crystal  system  theory  remark  result
Al-for-Hf substitution in amorphous HfO<sub>2</sub> and amorphous SiO<sub>2</sub> sandwiched between TiN(001) electrodes with 1.7 extra O per nm²  9.3 Å from the electrode's outer plane at interface 1 (with the amorphous HfO2) and 2.9 Å from the boundary between the oxides, in the amorphous HfO2, at a site bonded to 7 O, 8.6×10¹³ per cm²  HSE  one site in one model  change in the electrode's Bader electron count caused by the defect -0.50; d(Al–O), shortest bond of the Al atom 1.790 angstrom; aluminum Bader charge 2.58 e
Ge substituting for Hf in a stack of monoclinic HfO<sub>2</sub>(010) sandwiched between Mo(110) electrodes with 5.6 extra O atoms/nm²  2.8 Å from the electrode's outer plane at interface 1, at a site bonded to 7 O, 9.4×10¹³ per cm²  GGA-PBEsol  one site in one model; includes another atom's leaving its site  change in the electrode's Bader electron count caused by the defect -0.81; germanium Bader charge 1.33 e